HISS run on trigonal Sn₂Hf₂O (P3̄m1, trigonal) finished: density of states within about 0.2 eV of the Fermi energy = 0.399 states/eV per atom
DFT (r2SCAN) run on Ga2SeTe2 (Cc), -1% biaxial strain in the (010) plane finished: V/N = 30 Å^3/atom